Computed values

* a-InGaZnO4, O atom (bonded to 1 In, 1 Ga and 2 Zn; 3.25 Å from the defect) at interstitial H (charge -1; as a hydroxyl; nearest metals In at 2.5 Å, Ga at 2.6 Å, Ga at 2.7 Å, In at 2.8 Å and Ga at 2.9 Å): LAK on r²SCAN geometries (remark: such values missed their lab check; a learned potential made the glass; metals trap two of the electrons, and in HSE06 such forms are almost never as stable as charge +1) quadrupole coupling C_Q of ¹⁷O 2.37 MHz